First-principles data

Task: estimate the r²SCAN result for the (01-12) face of ZrZnAs₂ (space group P3m1, #156).
Answer: γ_surf 0.64 J/m^2

Q: What does Boltzmann equation in r2SCAN give for ZnBe₂₆O₂₇ (space group F-43m, #216) (temperature: 300)?
A: The r2SCAN BTE lattice thermal conductivity at 300 K, averaged over x, y and z is 84.39 W/(m·K), the r2SCAN phonon thermal conductivity κph in the direction of poorest heat conduction at 300 K is 84.4 W/(m·K), the max/min LTC anisotropy at 300 K (DFT-r2SCAN + BTE) is 1.00 and the mean relative phonon linewidth at 300 K (BTE, r2SCAN) is 0.23 %.